Q: What does HSE12s give for A15 AuTa3 (-0.5% axial strain in the [001] direction)?
A: The density of electronic states g(E) within roughly 0.2 eV on either side of the Fermi level is 1.133 states/eV per atom, the ΔE vs. the undeformed cell is 0.511 meV atom⁻¹ and the longitudinal stress in uniaxial tension (+) or compression (−) is -1.896 GPa.

Task: estimate the GGA-PBEsol result for Au6LiAg (Cmmm) (+1.5% uniaxial strain along [010], other dimensions held).
Answer: density of electronic states g(E) within roughly 0.2 eV on either side of the Fermi level 0.265 states/eV per atom, ΔE vs. the undeformed cell 1.927 meV atom⁻¹ and longitudinal stress in uniaxial tension (+) or compression (−) 2.454 GPa

Q: What does GGA-PBEsol give for BIn3N2P2 (No. 115)?
A: The density of electronic states g(E) within roughly 0.2 eV on either side of the Fermi level is 0.120 states/eV per atom, the shear modulus (VRH average) is 47.26 GPa, the VRH Young's modulus is 124.8 GPa, the C11 is 168.8 GPa, the C12 is 75.15 GPa and the C13 is 92.92 GPa.

Q: What does WC give for SnGe4C (I-4m2) (at 2 GPa)?
A: The density of electronic states g(E) within roughly 0.2 eV on either side of the Fermi level is 0.248 states/eV per atom.

Q: What does HSE give for Mn2CoZn (P4mm) (+1.5% biaxial strain in the (100) plane)?
A: The density of electronic states g(E) within roughly 0.2 eV on either side of the Fermi level is 0.372 states/eV per atom, the spin polarization near EF is -32.56 %, the maximum local spin moment is 4.499 μ_B, the ΔE vs. the undeformed cell is 2.716 meV atom⁻¹ and the mean in-plane stress σ∥ (positive = tensile) is 1.652 GPa.

Q: What does HISS give for C2Sc4SeSn (No. 187)?
A: The density of electronic states g(E) within roughly 0.2 eV on either side of the Fermi level is 0.148 states/eV per atom.

Q: What does LDA give for Mo8Pd (No. 139)?
A: The density of electronic states g(E) within roughly 0.2 eV on either side of the Fermi level is 0.980 states/eV per atom.

Q: What does HSE03 give for SnTiV2 (No. 40)?
A: The density of electronic states g(E) within roughly 0.2 eV on either side of the Fermi level is 1.236 states/eV per atom.

Q: What does TM give for BaCo2Si2 (I4/mmm)?
A: The density of electronic states g(E) within roughly 0.2 eV on either side of the Fermi level is 0.344 states/eV per atom.

Task: estimate the LDA result for AlB2-type scandium diboride ((0001) in-plane biaxial strain of -1.6%).
Answer: density of electronic states g(E) within roughly 0.2 eV on either side of the Fermi level 0.310 states/eV per atom, mean magnitude of the group velocity on the Fermi surface 6.103 10⁵ m/s, ΔE vs. the undeformed cell 8.803 meV atom⁻¹ and mean in-plane stress σ∥ (positive = tensile) -9.448 GPa

Q: What does LDA give for ordered HfPtZn0.5Hg0.5 (No. 12) ((001) in-plane biaxial strain of +1.6%)?
A: The density of electronic states g(E) within roughly 0.2 eV on either side of the Fermi level is 0.357 states/eV per atom, the ΔE vs. the undeformed cell is 8.853 meV atom⁻¹ and the mean in-plane stress σ∥ (positive = tensile) is 5.033 GPa.

Q: What does HSE give for Co2In3 (P-3m1)?
A: The density of electronic states g(E) within roughly 0.2 eV on either side of the Fermi level is 0.296 states/eV per atom, the spin polarization near EF is 10.18 % and the maximum local spin moment is 1.980 μ_B.

Q: What does GGA-PBEsol give for BaNbO6SrTi (No. 216) (in the BaSrZrNbO6 lattice)?
A: The density of electronic states g(E) within roughly 0.2 eV on either side of the Fermi level is 0.234 states/eV per atom.

Task: estimate the vdW-DF3-opt1 result for PtTe (R-3m) (-2.4% uniaxial strain along [1-100]).
Answer: density of electronic states g(E) within roughly 0.2 eV on either side of the Fermi level 0.473 states/eV per atom and mean magnitude of the group velocity on the Fermi surface 7.843 10⁵ m/s

Task: estimate the LDA result for NiIr2 (P-3m1) (on the lattice of RuIr2).
Answer: density of electronic states g(E) within roughly 0.2 eV on either side of the Fermi level 1.433 states/eV per atom, mean magnitude of the group velocity on the Fermi surface 3.562 10⁵ m/s, maximum local spin moment 0.000 μ_B and spin polarization near EF -6.89 %

Task: estimate the LAK result for epsilon-Ag3Sn (Pmmn) (+2% biaxial strain in the (001) plane, other dimensions held).
Answer: density of electronic states g(E) within roughly 0.2 eV on either side of the Fermi level 0.247 states/eV per atom

Q: What does HSE give for FeGaMn2 (No. 216)?
A: The density of electronic states g(E) within roughly 0.2 eV on either side of the Fermi level is 0.365 states/eV per atom, the spin polarization near EF is -40.48 % and the maximum local spin moment is 4.357 μ_B.

Task: estimate the LDA result for AsIn2N (No. 156).
Answer: density of electronic states g(E) within roughly 0.2 eV on either side of the Fermi level 0.193 states/eV per atom and mean magnitude of the group velocity on the Fermi surface 3.593 10⁵ m/s

Task: estimate the LDA result for PPtRu (No. 216).
Answer: density of electronic states g(E) within roughly 0.2 eV on either side of the Fermi level 0.334 states/eV per atom and mean magnitude of the group velocity on the Fermi surface 8.616 10⁵ m/s

Q: What does AM05 give for CuHfPdPt (No. 119) ((001) in-plane biaxial strain of +2.4%)?
A: The density of electronic states g(E) within roughly 0.2 eV on either side of the Fermi level is 0.377 states/eV per atom, the mean magnitude of the group velocity on the Fermi surface is 5.476 10⁵ m/s and the mean in-plane stress σ∥ (positive = tensile) is 5.274 GPa.

Task: estimate the GGA-PBEsol result for ordered In0.5GaAl0.5NSb (No. 6).
Answer: density of electronic states g(E) within roughly 0.2 eV on either side of the Fermi level 0.301 states/eV per atom

Q: What does HSE give for Au3Rh (No. 221) (remark: doubtful)?
A: The density of electronic states g(E) within roughly 0.2 eV on either side of the Fermi level is 0.660 states/eV per atom.

Q: What does SCAN+rVV10 give for As5B2Ga2In (No. 160) (in the InGa2B2P5 lattice)?
A: The density of electronic states g(E) within roughly 0.2 eV on either side of the Fermi level is 0.085 states/eV per atom.

Q: What does LDA give for ordered Ga0.75Al0.25P0.5Sb0.5 (No. 156) (in the Ga3AlAs2Sb2 lattice)?
A: The density of electronic states g(E) within roughly 0.2 eV on either side of the Fermi level is 0.050 states/eV per atom.